With r²SCAN, we obtain for a (100)-oriented surface of AlNi (C2/m) (d_slab = 21.4 Å) a mean density of states in a window of roughly ±0.2 eV centred on EF of 0.538 states/eV per atom.
Calculations on a (11-20)-oriented surface of CdMgS2 (P3m1) (d_slab = 4.1 Å) with LDA (remark: doubtful: it includes the strain energy of another functional's geometry) yield a surface energy per unit area of 0.53 J/m².
With GGA-PBEsol, we obtain for the neutral O interstitial (O_{i}) in IrLaSi3 (I4mm) (25-site supercell) a mean density of states in a window of roughly ±0.4 eV centred on EF of 0.302 states/eV per atom.
With GGA-PBE, we obtain for Al substituting for Ge in a sheet of GeSe2 (12.5% Al) a vacuum work function of 5.08 eV.
Calculations on the neutral Al vacancy (V_{Al}) in AlGaO3 (R32) (40-site supercell, all Δμ = 0 relative to the elemental phases) with PET-OMat-S+D3(BJ) (machine-learned potential) yield a ΔEf of 12.05 eV.
Calculations on CuAlSSe (Cm) (under -2.25% of biaxial strain in the (11-20) plane (on the ordered crystal's own axes)) with r2SCAN0 yield a calculated largest gap near EF of 1.844 eV and a calculated energy gap between occupied and unoccupied states of 1.844 eV.
With LAK, we obtain for a (11-20)-oriented surface of Pb2SeTe (R-3m) (d_slab = 9.0 Å) an E_vac − E_CBM of 3.58 eV.
When Sb2Te3 (R-3m) is measured, a = 4.25, c = 30.3 Å (tetradymite, 298 K). With PBE+D3(BJ), we obtain for Sb2Te3 (R-3m) an a-axis lattice constant of 4.275 Å and a lattice constant c of 29.85 Å.
With RPBE+D3, we obtain for a neutral C-on-Ge antisite (C_{Ge}) in a sheet of CGe (32-site supercell) a valence band maximum below the vacuum level of 4.73 eV.
With GGA-PBE, we obtain for the neutral Al vacancy (V_{Al}) (site 1 of 2) in Al2Se4Zn (I-4) (35-site supercell, all Δμ = 0 relative to the elemental phases) a ΔEf of 4.92 eV.
Experimentally, CaF2 (Fm-3m) has a band gap of 12.0 eV (approximate value). Calculations on CaF2 (Fm-3m) with HSE06@PBE yield a calculated largest gap near EF of 9.486 eV and a calculated energy gap between occupied and unoccupied states of 9.486 eV.
With PET-OMat-S (machine-learned potential), we obtain for Y2Sc4InGaN8 (Fmm2) a formation energy per atom of -1.33 eV atom⁻¹.
Calculations on a Sr substitutional on Ca (Sr_{Ca}) in CaPd5 (P6/mmm) (on 1 of 6 sublattice sites) with r2SCAN+SOC (remark: doubtful: it includes the strain energy of another functional's geometry) yield a substitution energy E_sub of -0.05 eV.
Calculations on a Sb substitutional on Sn (Sb_{Sn}) (next to 2 C) in CGe3Si2Sn2 (Pm) (12.5% Sb substitution) with GGA-PBEsol yield an a-axis lattice constant of 5.522 Å, a lattice constant b of 3.967 Å, a lattice constant c of 7.785 Å, a mean distance between the dopant and its 2 nearest neighbours of 2.349 Å and an atomic volume change ΔΩ/Ω0 of 0.356 %.
With rev-vdW-DF2, we obtain for an ultrathin sheet of SSeSn2 (Pmc21) (3 ML) (remark: doubtful) a valence band maximum below the vacuum level of 4.64 eV.
Calculations on a Cd substitutional on Cu (Cd_{Cu}) in delafossite CuInO2 (R-3m) (on 1 of 7 sublattice sites) with PET-MAD-S 1.6 (machine-learned potential) yield a substitution energy E_sub of 0.06 eV.
With LDA, we obtain for an ultrathin sheet of Ge2SeTe a valence band maximum below the vacuum level of 4.31 eV.
With r²SCAN, we obtain for MoO4W (Pc) an atomic volume of 11.0 Å^3/atom.
Calculations on the (010) surface of FeNiB2 (P21/m) (7.5 Å film) with rev-vdW-DF2 (remark: doubtful) yield a valence band maximum below the vacuum level of 5.59 eV.
Calculations on Ge3N8Sn3 (P-6) with r²SCAN (remark: doubtful) yield a hole effective mass mh* harmonically averaged over directions of 1.746 mₑ.
Calculations on the (110) surface of RuIrZnSn (P4mm) (4.4 Å film) with GGA-PBE (remark: doubtful: it includes the strain energy of another functional's geometry) yield a surface energy per unit area of 1.42 J/m².
With GGA-PBEsol, we obtain for Al4CuZn (I422) an atomic volume of 15.2 Å^3/atom.
Calculations on BaNbO6PbZr (I4/mmm) with RPBE (remark: doubtful: it includes the strain energy of another functional's geometry) yield an enthalpy of mixing ΔH_mix from the P4/mmm end members BaPbNb2O6 and BaPbZr2O6 of 16.00 meV per atom.
In the lab, Al2O3 (phase not stated) shows a mean surface energy of 0.905 J/m² (polycrystal). Calculations on a (110)-oriented surface of theta-Al2O3 (d_slab = 11.4 Å) with PBE+D3(BJ) (remark: doubtful: it includes the strain energy of another functional's geometry) yield a surface energy per unit area of 2.39 J/m².